Simulation summary

| Formula | Symmetry | System | Theory | Remark | Result |
|---|---|---|---|---|---|
| monoclinic HfO₂ | - | iron interstitial defect (Feᵢ), charge +3, spin 3/2, about Ci symmetry, nucleus: Fe with 4 O at 1.81 to 1.85 Å and 2 Hf at 2.58 to 2.59 Å, part of the defect and with the most spin | PBEsol on HSE06 geometries | - | site spin magnetisation (Voronoi-cell integration) 2.528 electrons |
| diamond cubic Si | Fd-3m | Cu on Si's site, charge -2, spin 1/2, about Cs symmetry, nucleus: Si with 4 Si at 2.34 to 2.36 Å, 5.81 Å from the atom with the most spin | PBEsol on HSE06 geometries | - | site spin magnetisation (Voronoi-cell integration) 0.014 electrons |
| 4H-SiC | P63mc | B on Si's site next to a vacancy of C, 4H polytype, charge 0, spin 1/2, on the hexagonal site of C and the quasi-cubic site of Si, about Cs symmetry, nucleus: Si with 3 C at 1.88 Å, with the most spin | DD-PBE0 on HSE06 geometries | - | site spin magnetisation (Voronoi-cell integration) 0.392 electrons |
| C-type Y₂O₃ | - | yttrium vacancy (V_Y), charge -2, spin 1/2, on the Y site with 6 O at a mean 2.28 Å, about C1 symmetry, nucleus: Y with 6 O at 2.23 to 2.32 Å, 2.3 Å from the atom with the most spin | HSE06 | this charge is never the stable one | site spin magnetisation (Voronoi-cell integration) -0.006 electrons; integrated s spin density inside the atomic PAW sphere -0.001 electrons; PAW-sphere p spin population of the atom -0.004 electrons; atomic d spin population ρd (PAW sphere) -0.008 electrons; f-orbital spin population in the atom's PAW sphere 0.001 electrons |
| diamond-cubic Ge | #227 | vacancy–vacancy complex (V_Ge–V_Ge), at the measured lattice, charge -3, spin 1/2, about C1 symmetry, nucleus: Ge with 3 Ge at 2.50 to 2.52 Å, 5.36 Å from the atom with the most spin | DD-PBE0 on HSE06 geometries | probably depends on the cell's size; sensitive to the k-mesh | site spin magnetisation (Voronoi-cell integration) 0.037 electrons |
| beta-Si3N4 | P63/m | Si on N's site next to a vacancy of N, charge -3, spin 1/2, on the N site with 3 Si at a mean 1.74 Å and the N site with 3 Si at a mean 1.74 Å, about C1 symmetry, nucleus: Si with 3 N at 1.85 to 1.90 Å and 1 Si at 2.34 Å, with the most spin | DD-PBE0 on HSE06 geometries | - | site spin magnetisation (Voronoi-cell integration) 0.221 electrons |
| α-quartz SiO₂ | #154 | oxygen vacancy (V_O), charge +1, spin 1/2, about C1 symmetry, nucleus: Si with 4 O at 1.58 to 1.82 Å, part of the defect, 4.45 Å from the atom with the most spin | HSE06 | this charge is never the stable one | site spin magnetisation (Voronoi-cell integration) 0.001 electrons |
| hafnon (HfSiO₄) | - | silicon-site phosphorus (P_Si), charge -2, spin 1/2, about C1 symmetry, nucleus: Hf with 8 O at 2.03 to 2.29 Å, 3.47 Å from the atom with the most spin | r2SCAN on HSE06 geometries | this charge is never the stable one | site spin magnetisation (Voronoi-cell integration) 0.005 electrons |